Simulation summary

dissociation of adsorbed Ru(cyclo[CH2CHCHCHCHCH])(CO)3 into Ru(CO)3* and cyclo[CH2CHCHCHCHCH]* on Ru(10-15) | optB88-vdW//rev-vdW-DF2 (remark: this method puts whole depositions too far uphill) | surface reaction energy ΔE, each adsorbate in its own cell -0.97 eV
hydroxylated monoclinic ZrO2(-111) facet bearing 4.5 bridging OH groups per square nanometer, reaction Ru(tmm)(CO)3 → Ru(tmm)(CO)2* + CO (Ru(tmm)(CO)3 = tricarbonyl(trimethylenemethane)ruthenium) at a full inhibitor layer of bis(dimethylamino)dimethylsilane (bound by SiMe2(NMe2)2 + H* → SiC4H12N* + C2H7N; 2.3 per nm²), less one molecule per cell,, 1.33 nm² supercell | HSE06-D3(BJ)//r²SCAN+rVV10 (remark: not checked against measurements) | reaction energy before product desorption, relative to the separated reactants -0.03 eV | net reaction energy with reactants and products at infinite separation 0.13 eV
surface reaction SiH4* + Cl* → SiH3* + HCl* on the Si-terminated (111) surface of C54 TiSi2 | rev-vdW-DF2 (remark: not checked against measurements; a pose with a barely broken bond is lower) | surface reaction energy ΔE, each adsorbate in its own cell 0.59 eV
CHCHCCHCHO* + O* -> CHCHCCHCO* + OH* on Cu (111) | rev-vdW-DF2 (remark: not checked against measurements) | surface reaction energy ΔE, each adsorbate in its own cell -0.10 eV
Si(100)-(2×1) with two H per dimer, one on each dimer atom, reaction HfCp2Me2 → Hf(C5H5)2Me* + Me* (opening one of the surface's Si-Si bonds; HfCp2Me2 = bis(cyclopentadienyl)dimethylhafnium), 1.18 nm² supercell | r²SCAN+rVV10 (remark: not checked against measurements) | reaction energy before product desorption, relative to the separated reactants -0.44 eV
CH3NCH2* decomposition to CH2NCH2* + H* over Mo/N-terminated β-Mo2N(001) | optB88-vdW//rev-vdW-DF2 (remark: not checked against measurements; the program warned about an electronic state) | surface reaction energy ΔE, each adsorbate in its own cell -0.07 eV
methyl-functionalized amorphous SiO2 (model of SiOCH) with 2.8 Si-CH3/nm² and 1.4 OH/nm², reaction BuPO3H2 → O2P(OH)Bu* + H* (by O-H scission, opening one of the surface's Si-O bonds; BuPO3H2 = butylphosphonic acid), 1.45 nm² supercell | ωB97M-V//r²SCAN+rVV10 (remark: not checked against measurements; one patch of a glass that a learned potential made; the slab may have a lower form) | reaction energy before product desorption, relative to the separated reactants -0.61 eV
pristine Mo(110), reaction MoO2Cl2 → MoO2Cl* + Cl* at a full inhibitor layer of bis(dimethylamino)dimethylsilane (bound by SiMe2(NMe2)2 → SiC6H17N2* + ½ H2; 2.0 per nm²), less one molecule per cell,, 1.54 nm² supercell | optB88-vdW//r²SCAN+rVV10 (remark: not checked against measurements) | reaction energy before product desorption, relative to the separated reactants -5.02 eV
WF* dissociation to W* and F* on the W(110) surface | RPBE//rev-vdW-DF2 (remark: this method puts whole depositions too far uphill) | surface reaction energy ΔE, each adsorbate in its own cell 0.86 eV
GaAs(110), with one OH on each top Ga and one H on each top As, etch step *Ga + *AsH2 + HCl(g) → *Ga-Cl + AsH3(g) (HCl turning AsH2 into AsH3; once the site has reacted with 1 HCl), 1.35 nm² surface cell | RPBE//r²SCAN+rVV10 (remark: not checked against measurements; a surface atom is also pulled from its site; the surface is metastable, as it has a lower form) | reaction energy ΔE = E(separated products) − E(separated reactants) -0.50 eV | reaction energy with products still adsorbed, relative to the separated reactants 0.27 eV
reaction Ir(cyclo[CCHCHCHCH])* → Ir* + cyclo[CCHCHCHCH]* on Si-terminated IrSi(011) (axes b < a < c) | rev-vdW-DF2 (remark: this method puts whole depositions too far uphill) | surface reaction energy ΔE, each adsorbate in its own cell 1.16 eV
CH3CHC(O)CCHCHC* + O* -> CH3CC(O)CCHCHC* + OH* on Ir (111) | rev-vdW-DF2 (remark: not checked against measurements) | surface reaction energy ΔE, each adsorbate in its own cell 0.17 eV
reaction Zr(N(CH3)2)4* + H* → Zr(N(CH3)2)3* + HN(CH3)2* on Si-terminated ZrSi2(021) (axes c < a < b) | RPBE//rev-vdW-DF2 (remark: this method puts whole depositions too far uphill) | surface reaction energy ΔE, each adsorbate in its own cell -0.21 eV
decomposition of chemisorbed or physisorbed CH3Br to surface-bound CH3 and Br on N/Ti-terminated TiN(100) | r²SCAN+rVV10//rev-vdW-DF2 (remark: not checked against measurements) | surface reaction energy ΔE, each adsorbate in its own cell -1.85 eV
bare Rh(111), reaction OMe* → O* + CH3* (ligand's decomposition on a metal; following MeOH → OMe* + H), 0.99 nm² cell | RPBE//r²SCAN+rVV10 (remark: not checked against measurements; its electronic state is in doubt; r2SCAN+rVV10's magnetism here may be an artefact) | energy of reaction 0.10 eV | reaction energy for forming the product at the most favorable site found -0.02 eV
CCCC(a) → CCC(a) + C(a) on a tetragonal WSi2(112) slab terminated by Si | optB88-vdW//rev-vdW-DF2 (remark: not checked against measurements; the surface itself rearranges) | surface reaction energy ΔE, each adsorbate in its own cell 0.14 eV
the reaction PH3* → PH2* + H* on Si-terminated CoSi2(111) | rev-vdW-DF2 (remark: not checked against measurements) | surface reaction energy ΔE, each adsorbate in its own cell -0.15 eV
the reaction Ni(CH3CH(CH3)NCHCHNC(CH3)CH3)(iPr-dad)* → Ni(iPr-dad)* + CH3CH(CH3)NCHCHNC(CH3)CH3* on Al/Ni-terminated NiAl(110), iPr-dad: 1,4-diisopropyl-1,4-diazabutadiene | rev-vdW-DF2 (remark: this method puts whole depositions too far uphill) | surface reaction energy ΔE, each adsorbate in its own cell -0.37 eV
CH3C(a) → CH3(a) + C(a), CoAl(110), Al/Co termination | RPBE//rev-vdW-DF2 (remark: not checked against measurements) | surface reaction energy ΔE, each adsorbate in its own cell 0.87 eV
reaction Ni(cyclo[C(CHCH3)CHCHCHCH])(EtCp)* → Ni(EtCp)* + cyclo[C(CHCH3)CHCHCHCH]* on Si-terminated NiSi2(111) | rev-vdW-DF2 (remark: this method puts whole depositions too far uphill) | surface reaction energy ΔE, each adsorbate in its own cell -1.91 eV
the reaction Si3H8* → SiH3SiH2* + SiH3* on Ni/Si-terminated NiSi(010) (axes b < a < c) | optB88-vdW//rev-vdW-DF2 (remark: not checked against measurements; an adsorbate has partly split; a pose with a barely broken bond is lower) | surface reaction energy ΔE, each adsorbate in its own cell -0.55 eV
loss of one H atom from adsorbed Si3H8 to the surface, forming SiH3SiHSiH3* and H*, on Si-terminated NbSi2(10-12) | RPBE//rev-vdW-DF2 (remark: not checked against measurements) | surface reaction energy ΔE, each adsorbate in its own cell -0.91 eV
AlN(10-10), with one NH2 on each top Al and one H on each top N, reaction N-H* + N-AlMeCl* → (N)2AlCl* + CH4 (later ligand exchange; following N-H* + AlMe2Cl → N-AlMeCl* + CH4; the grafted Al is bonded to one N and one NH2 of the surface), 0.93 nm² cell | rev-vdW-DF2//r²SCAN+rVV10 (remark: not checked against measurements) | energy change of reaction to the separated products at the most favorable site identified 0.40 eV
a-Al2O3 with 7.2 F/nm², reaction MoO2Cl2 → MoO2Cl* + Cl* at a full inhibitor layer of aniline (bound by aniline → aniline*; 0.9 per nm²), 1.11 nm² supercell | ωB97M-V//r²SCAN+rVV10 (remark: not checked against measurements; in the adsorbed product the ligand only bridges to the surface; one patch of a glass that a learned potential made; the slab has a lower form) | reaction energy before product desorption, relative to the separated reactants -0.73 eV
the reaction CH2* → CH* + H* on Al/Rh-terminated RhAl(110) | r²SCAN+rVV10//rev-vdW-DF2 (remark: not checked against measurements) | surface reaction energy ΔE, each adsorbate in its own cell -0.10 eV
a-Si3N4 surface bearing 4.3 NH2 groups and 4.3 NH groups per nm², reaction N-H* + Hf(OtBu)4 → N-Hf(OtBu)3* + tBuOH (Hf(OtBu)4 = tetrakis(tert-butoxo)hafnium) at a full inhibitor layer of acetylacetone (enol) (bound by Hacac + NH2* → C5H7O2* + NH3; 3.4 per nm²), less one molecule per cell,, 1.16 nm² supercell | optB88-vdW//r²SCAN+rVV10 (remark: not checked against measurements; its edge-sharing tetrahedra may be unusually reactive; one patch of a glass that a learned potential made; the slab has a lower form) | reaction energy before product desorption, relative to the separated reactants 2.19 eV | net reaction energy with reactants and products at infinite separation 1.16 eV
Re(0001) with 1.0×10¹⁴ F/cm² on its terrace, etch step *ReF + *F → ReF2(g) (the Re is an adatom, and takes F from the terrace), 1.05 nm² surface cell | rev-vdW-DF2//r²SCAN+rVV10 (remark: not checked against measurements) | reaction energy with the adsorbed products as the final state -0.13 eV
amorphous HfO2 film surface with an areal OH density of 6.7/nm², reaction PH3 → PH2* + H*, 1.19 nm² supercell | rev-vdW-DF2//r²SCAN+rVV10 (remark: not checked against measurements; one patch of a glass that a learned potential made; other bonds change too) | reaction energy before product desorption, relative to the separated reactants 1.25 eV
dissociation of adsorbed SiBr2I into SiBr2* and I* on Si-terminated t-MoSi2(112) (tetragonal) | rev-vdW-DF2 (remark: not checked against measurements) | surface reaction energy ΔE, each adsorbate in its own cell -0.44 eV
loss of the Cl ligand (Al(acac)Cl* → Al(acac)* + Cl*) over Al/Sc-terminated Al3Sc(111), acac: acetylacetonate | RPBE//rev-vdW-DF2 (remark: this method puts whole depositions too far uphill) | surface reaction energy ΔE, each adsorbate in its own cell -0.11 eV
C2H4* + O* -> CH2CH* + OH* on Ni (111) | rev-vdW-DF2 (remark: not checked against measurements) | surface reaction energy ΔE, each adsorbate in its own cell 0.24 eV
bare Pt(111), reaction MoO2Cl2 → MoO2Cl* + Cl* at a full inhibitor layer of 3-hexyne (bound by hexyne → C6H9* + ½ H2; 3.0 per nm²), less one molecule per cell,, 1.67 nm² cell | optB88-vdW//r²SCAN+rVV10 (remark: not checked against measurements) | reaction energy before product desorption, relative to the separated reactants -1.22 eV